Computed values

SCAN+rVV10 gives a Pb atom occupying an Al lattice site in Al1 Ge1 Ta6 (space group Pm-3, cubic) (1 in 4) a density of states within about 0.4 eV of the Fermi energy of 0.949 states/eV per atom.